Calculations on an extra Mn atom in porous OSG (SiCOH) with CH3:Si = 2:3 (q = +1 e, Fermi level in mid-gap, arithmetic mean over the global-minimum sites of the cells) with r²SCAN+rVV10 on r²SCAN geometries (remark: not checked against measurements; the glass is a bond-switching model) yield a solution energy referenced to bulk Mn of 2.24 eV and a solution energy relative to a free Mn atom of -1.22 eV.
Calculations on O trapped at a vacancy of Ru in RuTi intermetallic (space group No. 221) (relative to the vacancy-free host, O adjacent to 1 Ru and 4 Ti, H2O as O source and H2 as by-product, pure Ru as reservoir for the removed Ru) with PBEsol on rescaled r²SCAN geometries (remark: not checked against measurements) yield a dissolution energy neglecting zero-point vibrations of 1.27 eV and a solution energy including r2SCAN zero-point energy of 1.06 eV.
With RPBE on r²SCAN geometries, we obtain for interstitial Sn (Sn_i) in titanium mononitride (space group No. 225) (remark: not checked against measurements; it pushes an atom of N off its site) a solution energy of Sn relative to bulk Sn of 14.12 eV.
Calculations on Zn interstitial in a-Pd80Si20 (relaxation started from the biggest holes in the network, averaged over sites) with DFT (r2SCAN) (remark: not checked against measurements; a learned potential made the glass) yield a solution energy referenced to bulk Zn of -0.42 eV and an E_sol(TS) of the lowest-barrier hop, ref. bulk Zn of 0.32 eV.
Calculations on Mn on Zr's site in ZrB2 (space group P6/mmm) (rich limits set by the pure elements or spontaneous vacancies, ignoring other compounds) with PBEsol on r²SCAN geometries (remark: not checked against measurements; may not be converged with the cell's size) yield a heat of solution of bulk manganese at the Zr-rich limit of 3.70 eV and a heat of solution of bulk manganese at the B-rich limit of 0.46 eV.
Calculations on Ru on Si's site in Mo3Si (space group Pm-3n) with RPBE on r²SCAN geometries (remark: not checked against measurements) yield a solution energy of Ru relative to bulk Ru and bulk Si of 1.67 eV.
With r²SCAN+rVV10 on rescaled r²SCAN geometries, we obtain for interstitial O (O_i) in cobalt disilicide (space group No. 225) (preferred site, O from H2O with H2 evolution) (remark: not checked against measurements) a dissolution energy neglecting zero-point vibrations of 1.36 eV and a solution energy including r2SCAN zero-point energy of 1.13 eV.
Calculations on P trapped at a vacancy of Nb in niobium trialuminide (space group No. 139) (P coordination: 8 Al, incl. E_f(V_Nb) vs. elemental Nb, P source: P2 gas) with DFT (r2SCAN) (remark: not checked against measurements) yield a dissolution energy neglecting zero-point vibrations of 2.27 eV and a solution energy E_sol including zero-point energy of 2.29 eV.
Calculations on interstitial O in WN (space group Pm-3m) (most stable site, O takes a site of N and pushes that atom out, O next to 4 W, host N displaced off the lattice sites, O taken from H2O with release of H2) with DFT (r2SCAN) (remark: not checked against measurements; the lowest interstitial has a host atom off its site, which may take a high barrier to reach; in the undisturbed crystal it would dissolve less, bind to vacancies much more strongly and perhaps move faster) yield a dissolution energy neglecting zero-point vibrations of 0.34 eV and a solution energy E_sol including zero-point energy of 0.12 eV.
With RPBE on r²SCAN geometries, we obtain for Co on Rh's site in RhAl (space group Pm-3m) (remark: not checked against measurements) a solution energy of Co relative to bulk Co and bulk Rh of 1.16 eV.
With optB86b-vdW on r²SCAN geometries, we obtain for In substituting for Al (In_Al) in Mo3Al intermetallic (space group No. 223) (remark: not checked against measurements) a solution energy of In relative to bulk In and bulk Al of 1.66 eV.
Calculations on an extra Ir atom in porous OSG (SiCOH) with CH3:Si = 2:3 (q = -1 e, Fermi level in mid-gap, arithmetic mean over the global-minimum sites of the cells) with r²SCAN+rVV10 on r²SCAN geometries (remark: not checked against measurements; the glass is a bond-switching model) yield a solution energy referenced to bulk Ir of 5.18 eV and a solution energy relative to a free Ir atom of -2.39 eV.